Computed values

NbAl2 (space group Cmmm) by r2SCAN meta-GGA -> states at the Fermi level per eV per atom of its element (Nb 4d) 0.93, states at the Fermi level per eV per atom of its element (Al 3p) 0.11
Ca2AtBr3 (space group R-3m) by r2SCAN shifted to the HSE06 gap with spin–orbit coupling -> onset of direct absorption at 1 per μm 4.22 eV, theoretical onset above band gap 0.16 eV, onset of direct absorption at 10 per μm 4.84 eV, direct absorption at 589 nm 0.00 per μm, efficiency of an ideal solar cell 0.5 μm thick by direct absorption 0.0 %